First-principles data

tetragonal HfTiCu (110) [P4/nmm], 10.8 Å film / HSE06 / calculated E_gap 0.00 eV
orthorhombic Y₂Rh₂Zn (010) [Immm], 8.7 Å film / r²SCAN / surface formation energy 1.52 J/m2